RaSrSeTe in R3m was studied in DFT-r2SCAN, where its formation energy per atom equals -2.14 eV/atom.
Ba<sub>3</sub>InO in Pm-3m was studied in rMS-RPBEl, where its formation energy per atom equals -1.19 eV/atom.
Within DFT-PBEsol, KAgTe in P-6m2 is found to have a formation energy per atom of -0.59 eV/atom.
Within SG4, Na3AgBr3I in Pm-3m is found to have a formation energy per atom of -1.16 eV/atom.
Within DFT-r2SCAN, BaScGaTe<sub>4</sub> in P-42m is found to have a formation energy per atom of -1.23 eV/atom.
Sr<sub>2</sub>SeS<sub>2</sub> in C2/m was studied in PET-MAD-S 1.6 (machine-learned potential), where its formation energy per atom equals -1.87 eV/atom.
SrLa2Zn3 in P4/mmm was studied in PET-MAD-S 1.6 (machine-learned potential), where its formation energy per atom equals -0.28 eV/atom.
RuPd in P-3m1 was studied in DFT-HSE06 (remark: doubtful: it includes the strain energy of another functional's geometry), where its formation energy per atom equals 0.06 eV/atom.